Calculated properties

When the (110) surface of TaIrZn2 in F-43m (13.1 Å film) is calculated with DFT-PBEsol (remark: doubtful: the cells may differ in a second way, such as a distortion that only some of them made, so their differences needn't come from the stated change), the WF is 4.78 eV.
When the RhPt₂Cu₈ (100) surface in C2/m (t_film = 12.7 Å) is calculated with r2SCAN+rVV10, the WF is 5.15 eV.
When a nanosheet of WSnS₂Se₂ in Cm (number of layers: 1) is calculated with rVV10 (remark: doubtful), the WF is 5.67 eV.
We ran DFT-PBEsol on the BaMgAg (100) surface in I4/mmm (t_film = 7.1 Å) and found that its WF is 2.84 eV.